Simulation summary

Compound  Space group  System  Theory  Average volume per atom [Å³/atom]
PNO  I212121  -1.6% uniaxial strain along [100]  DFT-r2SCAN  12.2
Na4RaP2  R-3m  -  PET-MAD-S 1.6+D3(BJ) (machine-learned potential)  25.6
tetragonal RbNaLi2S2  P4mm, No. 99  -  DFT-r2SCAN  21.9
beta-indium(II) selenide  -  -1% uniaxial strain along [1-100]  HSE06+D3  30.1